1. the reaction HCO* → CH* + O* on Al-terminated RuAl(100): harmonic transition-state theory on rev-vdW-DF2 (remark: this method missed its lab check on barriers) log10 k_fwd (s⁻¹) at 200 °C 8.6, log10 k_fwd (s⁻¹) at 300 °C 9.5, log10 k_fwd (s⁻¹) at 400 °C 10.0, log₁₀(k_−1/s⁻¹), reverse step, per site with θ = 1 for each reacting adsorbate, T = 300 °C 3.7
2. CoHCl(ads) → CoCl(ads) + H(ads) on the Co(0001) surface: harmonic transition-state theory on r2SCAN+rVV10//rev-vdW-DF2 (remark: the same calculation in rev-vdW-DF2 missed its lab check on barriers) log10 k_fwd (s⁻¹) at 200 °C 12.9, log10 k_fwd (s⁻¹) at 300 °C 12.9, log10 k_fwd (s⁻¹) at 400 °C 13.0, log₁₀(k_−1/s⁻¹), reverse step, per site with θ = 1 for each reacting adsorbate, T = 300 °C 10.5